Calculated properties

a Zn adatom on Cu(110) was studied in transition-state theory on PBEsol with r²SCAN+rVV10's prefactor (remark: the same calculation in r2SCAN+rVV10 missed its lab check on barriers; the prefactor is assumed, and may be tenfold off), where its rate per path of exchange with a surface atom (25 °C) equals 9.2e+06 s⁻¹, its rate per path of exchange with a surface atom (100 °C) equals 1.1e+08 s⁻¹, its rate per path of exchange with a surface atom (250 °C) equals 1.9e+09 s⁻¹ and its rate per path of exchange with a surface atom (400 °C) equals 9.1e+09 s⁻¹.

a Zr adatom on Ni(100) was studied in transition-state theory on RPBE (remark: the same calculation in r2SCAN+rVV10 missed its lab check on barriers; the adatom is metastable, as it's lower once it enters or rearranges the surface; the prefactor is assumed, and may be tenfold off), where its rate per path of exchange with a surface atom (25 °C) equals 6.6e-05 s⁻¹, its rate per path of exchange with a surface atom (100 °C) equals 0.14 s⁻¹, its rate per path of exchange with a surface atom (250 °C) equals 820 s⁻¹ and its rate per path of exchange with a surface atom (400 °C) equals 100000 s⁻¹.

a V adatom on Al(100) was studied in transition-state theory on RPBE with r²SCAN+rVV10's prefactor (remark: the same calculation in r2SCAN+rVV10 missed its lab check on barriers; the prefactor is assumed, and may be tenfold off), where its rate per path of exchange with a surface atom (25 °C) equals 2e+09 s⁻¹, its rate per path of exchange with a surface atom (100 °C) equals 9.5e+09 s⁻¹, its rate per path of exchange with a surface atom (250 °C) equals 5.5e+10 s⁻¹ and its rate per path of exchange with a surface atom (400 °C) equals 1.5e+11 s⁻¹.

a single Re adatom on Au(111) was studied in transition-state theory on PBEsol with r²SCAN+rVV10's prefactor (remark: the same calculation in r2SCAN+rVV10 missed its lab check on barriers; the prefactor is assumed, and may be tenfold off), where its rate per path of exchange with a surface atom (25 °C) equals 15000 s⁻¹, its rate per path of exchange with a surface atom (100 °C) equals 640000 s⁻¹, its rate per path of exchange with a surface atom (250 °C) equals 4.6e+07 s⁻¹ and its rate per path of exchange with a surface atom (400 °C) equals 4.9e+08 s⁻¹.

Within transition-state theory on r²SCAN+rVV10, a single W adatom on one pseudomorphic layer of Ru grown on Mo(110) (remark: not checked against measurements; probably depends on the cell's size; the added element's arrangement is assumed; the prefactor is assumed, and may be tenfold off) is found to have a rate per path of exchange with a surface atom (25 °C) of 1.8e+06 s⁻¹, a rate per path of exchange with a surface atom (100 °C) of 4.6e+07 s⁻¹, a rate per path of exchange with a surface atom (250 °C) of 2e+09 s⁻¹ and a rate per path of exchange with a surface atom (400 °C) of 1.8e+10 s⁻¹.

a single W atom adsorbed on the Ti(0001) surface at a biaxial tensile strain of 1.5% was studied in transition-state theory on PBEsol (remark: not checked against measurements; functionals disagree on its spin; the prefactor is assumed, and may be tenfold off), where its rate per path of exchange with a surface atom (25 °C) equals 4.5e+06 s⁻¹, its rate per path of exchange with a surface atom (100 °C) equals 9.7e+07 s⁻¹, its rate per path of exchange with a surface atom (250 °C) equals 3.5e+09 s⁻¹ and its rate per path of exchange with a surface atom (400 °C) equals 2.7e+10 s⁻¹.

a Co self-adatom on Co(0001) with 25 at.% Sb in the outermost layer was studied in transition-state theory on RPBE (remark: not checked against measurements; the adatom is metastable, as it's lower once it enters or rearranges the surface; the added element's arrangement is assumed; the prefactor is assumed, and may be tenfold off), where its rate per path of exchange with a surface atom (25 °C) equals 36 s⁻¹, its rate per path of exchange with a surface atom (100 °C) equals 5300 s⁻¹, its rate per path of exchange with a surface atom (250 °C) equals 1.6e+06 s⁻¹ and its rate per path of exchange with a surface atom (400 °C) equals 3.7e+07 s⁻¹.

a single W adatom on Zr(0001) was studied in transition-state theory on PBEsol (remark: the same calculation in r2SCAN+rVV10 missed its lab check on barriers; functionals disagree on its spin; the prefactor is assumed, and may be tenfold off), where its rate per path of exchange with a surface atom (25 °C) equals 6.7e+06 s⁻¹, its rate per path of exchange with a surface atom (100 °C) equals 8.2e+07 s⁻¹, its rate per path of exchange with a surface atom (250 °C) equals 1.4e+09 s⁻¹ and its rate per path of exchange with a surface atom (400 °C) equals 7e+09 s⁻¹.

a single Ru adatom on Ta(110) with Pb in a quarter of its top layer was studied in transition-state theory on PBEsol with r²SCAN+rVV10's prefactor (remark: not checked against measurements; the added element's arrangement is assumed; the prefactor is assumed, and may be tenfold off), where its rate per path of exchange with a surface atom (25 °C) equals 0.0078 s⁻¹, its rate per path of exchange with a surface atom (100 °C) equals 6.4 s⁻¹, its rate per path of exchange with a surface atom (250 °C) equals 14000 s⁻¹ and its rate per path of exchange with a surface atom (400 °C) equals 950000 s⁻¹.